EAM (force field) predicts that Ta4Pd in Fmmm (remark: doubtful: it relaxed to a cell whose proportions differ from the given one's by over 8%; without LO-TO splitting) has a highest phonon wavenumber at q = 0 (without LO–TO splitting) of 166 cm-1.
r²SCAN+D3(BJ) predicts that KRbTl2O2 in Cm (biaxial ε∥ = -1.6%, (010) plane) (remark: without LO-TO splitting) has a highest phonon wavenumber at q = 0 (without LO–TO splitting) of 382 cm-1.